SrP in P6̄2m, No. 189 | DD-r2SCANH with spin-orbit coupling | DD-r²SCANH E_g(min. direct) − E_g(fundamental) 0.74 eV
K₂SrHfO₄ in P2/c, No. 13 | DD-r2SCANH with spin-orbit coupling | DD-r²SCANH E_g(min. direct) − E_g(fundamental) 0.07 eV
ZnInAlTe₄ in I4̄, No. 82 | DD-r2SCANH with spin-orbit coupling | DD-r²SCANH E_g(min. direct) − E_g(fundamental) 0.30 eV
LiAgIn2Te4 in I-4 | DD-r2SCANH with spin-orbit coupling | DD-r²SCANH E_g(min. direct) − E_g(fundamental) 0.00 eV
Ba₃Sr₄O₇ in Immm, No. 71 | DD-r2SCANH with spin-orbit coupling | DD-r²SCANH E_g(min. direct) − E_g(fundamental) 0.00 eV
Cs₂Ba₃GeCl₄ in Immm, No. 71 | DD-r2SCANH with spin-orbit coupling | DD-r²SCANH E_g(min. direct) − E_g(fundamental) 0.00 eV
beta-copper mercury iodide | DD-r2SCANH with spin-orbit coupling | DD-r²SCANH E_g(min. direct) − E_g(fundamental) 0.00 eV
Cu₂MoSe₄ in P4̄2c, No. 112 | DD-r2SCANH with spin-orbit coupling | DD-r²SCANH E_g(min. direct) − E_g(fundamental) 0.31 eV
IrPSe in Pca2₁, No. 29 | DD-r2SCANH with spin-orbit coupling | DD-r²SCANH E_g(min. direct) − E_g(fundamental) 0.85 eV
alpha-calcium fluoride | DD-r2SCANH | DD-r²SCANH E_g(min. direct) − E_g(fundamental) 0.28 eV
NaLi₂AsO₄ in Pmn2₁, No. 31 | DD-r2SCANH with spin-orbit coupling | DD-r²SCANH E_g(min. direct) − E_g(fundamental) 0.14 eV
CuGaSnSe₄ in I4̄, No. 82 | DD-r2SCANH with spin-orbit coupling | DD-r²SCANH E_g(min. direct) − E_g(fundamental) 0.00 eV
Si3O4BrCl3 in C2 | DD-r2SCANH with spin-orbit coupling | DD-r²SCANH E_g(min. direct) − E_g(fundamental) 0.00 eV
LuYO₂I₂ in R3m, No. 160 | DD-r2SCANH with spin-orbit coupling | DD-r²SCANH E_g(min. direct) − E_g(fundamental) 0.05 eV
La₂Be₂TiO₇ in P4̄2₁m, No. 113 | DD-r2SCANH with spin-orbit coupling | DD-r²SCANH E_g(min. direct) − E_g(fundamental) 0.02 eV
Th₂GeO₆ in Ccce, No. 68 | DD-r2SCANH with spin-orbit coupling | DD-r²SCANH E_g(min. direct) − E_g(fundamental) 0.00 eV
strontium metasilicate (SrSiO₃) in Cm, No. 8 | DD-r2SCANH with spin-orbit coupling | DD-r²SCANH E_g(min. direct) − E_g(fundamental) 0.03 eV
TaOIBr in C2/m, No. 12 | DD-r2SCANH with spin-orbit coupling | DD-r²SCANH E_g(min. direct) − E_g(fundamental) 0.20 eV
CsAgCl₂ in I4/mcm, No. 140 | DD-r2SCANH with spin-orbit coupling | DD-r²SCANH E_g(min. direct) − E_g(fundamental) 0.25 eV
Re₂Se₃S in P1̄, No. 2 | DD-r2SCANH with spin-orbit coupling | DD-r²SCANH E_g(min. direct) − E_g(fundamental) 0.02 eV
Cs₂SnI₂Br₄ in I4/mmm, No. 139 | DD-r2SCANH with spin-orbit coupling | DD-r²SCANH E_g(min. direct) − E_g(fundamental) 0.00 eV
LiAsSe2 in R-3 | DD-r2SCANH with spin-orbit coupling | DD-r²SCANH E_g(min. direct) − E_g(fundamental) 0.05 eV
Cs₃YF₆ in R3̄, No. 148 | DD-r2SCANH with spin-orbit coupling | DD-r²SCANH E_g(min. direct) − E_g(fundamental) 0.00 eV
auric oxide (Au₂O₃) in Fdd2, No. 43 | DD-r2SCANH with spin-orbit coupling | DD-r²SCANH E_g(min. direct) − E_g(fundamental) 0.26 eV
Ir₃TeBr₇ in P3m1, No. 156 | DD-r2SCANH with spin-orbit coupling | DD-r²SCANH E_g(min. direct) − E_g(fundamental) 0.00 eV
NaMgN in P4̄2₁m, No. 113 | DD-r2SCANH | DD-r²SCANH E_g(min. direct) − E_g(fundamental) 0.02 eV
Zn₂SnS₄ in I4̄2m, No. 121 | DD-r2SCANH with spin-orbit coupling | DD-r²SCANH E_g(min. direct) − E_g(fundamental) 0.00 eV
calcium tellurite (CaTeO₃) in P2₁, No. 4 | DD-r2SCANH with spin-orbit coupling | DD-r²SCANH E_g(min. direct) − E_g(fundamental) 0.00 eV
NaLu₂TaO₄F₄ in I4̄2m, No. 121 | DD-r2SCANH with spin-orbit coupling | DD-r²SCANH E_g(min. direct) − E_g(fundamental) 0.00 eV
Ir₂MoO₆ in P312, No. 149 | DD-r2SCANH with spin-orbit coupling | DD-r²SCANH E_g(min. direct) − E_g(fundamental) 0.13 eV
BiTeCl in P63mc | DD-r2SCANH with spin-orbit coupling | DD-r²SCANH E_g(min. direct) − E_g(fundamental) 0.05 eV
Na(ClO₄)He₄ in F4̄3m, No. 216 | DD-r2SCANH | DD-r²SCANH E_g(min. direct) − E_g(fundamental) 0.00 eV